Computed values

[one-shot HSE06 on r2SCAN+rVV10 orbitals and geometries] free-standing (-101) slab of monoclinic (P21/c) HfO2 with 8 cation layers, with 3 adsorbed NH3 per face in a 35 Å² surface unit cell (remark: not checked against measurements; some molecules are loosely bound and turn easily; sensitive to the arrangement of H): change in ionisation energy from the bare film (from the bulk band edge, mean of both faces) = -2.63 eV
[one-shot HSE06 on r2SCAN+rVV10 orbitals and geometries] unsupported 5-cation-layer (111) slab cleaved from ferroelectric o-Hf0.5Zr0.5O2 (Pca21), [001] polar axis, Hf and Zr on alternating atomic planes, HCl adsorbed on both surfaces at 1 per 45 Å² each (remark: not checked against measurements; sensitive to the arrangement of H): change in ionisation energy from the bare film (from the bulk band edge, mean of both faces) = 0.92 eV
[one-shot HSE06 on r2SCAN+rVV10 orbitals and geometries] unsupported 5-cation-layer (111) slab cleaved from ferroelectric o-ZrO2 (Pca21), polar axis [001], H2O-covered surfaces (4 H2O/46 Å² each) (remark: not checked against measurements; some molecules are loosely bound and turn easily; sensitive to the arrangement of H): change in ionisation energy from the bare film (from the bulk band edge, mean of both faces) = -0.72 eV